First-principles data

the reaction BH* → B* + H* on Ru(0001) by optB88-vdW//rev-vdW-DF2 (remark: the same calculation in rev-vdW-DF2 missed its lab check) -> activation barrier from the adsorbed reactant 0.36 eV
AlClI2* → AlI2* + Cl* on Al/Co-terminated CoAl(110) by RPBE//rev-vdW-DF2 (remark: an adsorbate has partly split) -> activation barrier from the adsorbed reactant 1.10 eV
reaction SiF3CH3* → CH3* + SiF3* on Ru/Si-terminated CsCl-type RuSi(110) by rev-vdW-DF2 (remark: this method missed its lab check; DFT didn't follow the whole path) -> activation barrier from the adsorbed reactant 1.21 eV, energy of the transition state relative to the gas-phase reactant 0.93 eV
dissociation of Al(acac)I2* into Al(acac)I* and I* on Al/Ni-terminated NiAl(110), acac: acetylacetonate by r²SCAN+rVV10//rev-vdW-DF2 (remark: the same calculation in rev-vdW-DF2 missed its lab check) -> activation barrier from the adsorbed reactant 0.26 eV, energy of the transition state relative to the gas-phase reactant -1.09 eV
CH3CHOH* → CH2CHOH* + H* on Co(0001) by rev-vdW-DF2 (remark: this method missed its lab check) -> activation barrier from the adsorbed reactant 0.35 eV
the reaction SiCl3CH3* → SiCl2CH3* + Cl* on Si-terminated tetragonal MoSi2(112) by rev-vdW-DF2 (remark: this method missed its lab check) -> activation barrier from the adsorbed reactant 0.75 eV, energy of the transition state relative to the gas-phase reactant 0.31 eV
elementary step TiCl2* → TiCl* + Cl* over the silicon-terminated (021) facet of C49-phase TiSi2 (axis convention a < c < b) by RPBE//rev-vdW-DF2 -> activation barrier from the adsorbed reactant 0.02 eV
CH2CH* → CH2* + CH* on the N-terminated ε-TaN(10-11) surface by rev-vdW-DF2 (remark: this method missed its lab check) -> activation barrier from the adsorbed reactant 1.17 eV
decomposition of adsorbed CCCCC to adsorbed CCCC and adsorbed atomic carbon on Si-terminated NiSi2(111) by rev-vdW-DF2 (remark: this method missed its lab check; the surface itself rearranges) -> activation barrier from the adsorbed reactant 1.76 eV
H loss from cyclic CCCHCHCH* to cyclic CCCCHCH* and adsorbed H on Al-terminated RuAl(100) by r²SCAN+rVV10//rev-vdW-DF2 (remark: the same calculation in rev-vdW-DF2 missed its lab check) -> activation barrier from the adsorbed reactant 2.29 eV
the reaction AlH(Me-amd)* → Al(Me-amd)* + H* on Rh(111), Me-amd: N,N'-dimethylacetamidinate by rev-vdW-DF2 (remark: this method missed its lab check) -> activation barrier from the adsorbed reactant 0.05 eV
splitting of chemisorbed SiHF2 into adsorbed SiF2 and a hydrogen adatom on Si-terminated CoSi2(111) by r²SCAN+rVV10//rev-vdW-DF2 (remark: the same calculation in rev-vdW-DF2 missed its lab check) -> activation barrier from the adsorbed reactant 0.20 eV
reaction Mo(CH3C(CH2)(CH3)N)((CH3)3CN)(N(CH3)2)2* → Mo((CH3)3CN)(N(CH3)2)2* + CH3C(CH2)(CH3)N* on Mo(110) by rev-vdW-DF2 (remark: this method missed its lab check; only an estimate, as no saddle converged) -> activation barrier from the adsorbed reactant 0.92 eV
reaction NbH2Cp2* → NbHCp2* + H* on Si-terminated NbSi2(10-12) by optB88-vdW//rev-vdW-DF2 (remark: the same calculation in rev-vdW-DF2 missed its lab check) -> activation barrier from the adsorbed reactant 0.49 eV
the reaction CH3C* → CH2C* + H* on Ni/Si-terminated NiSi(111) by RPBE//rev-vdW-DF2 -> activation barrier from the adsorbed reactant 1.04 eV
the reaction CH3NH* → CH2NH* + H* on Sc/Si-terminated ScSi(010) (axes c < a < b) by optB88-vdW//rev-vdW-DF2 (remark: the same calculation in rev-vdW-DF2 missed its lab check) -> activation barrier from the adsorbed reactant 1.27 eV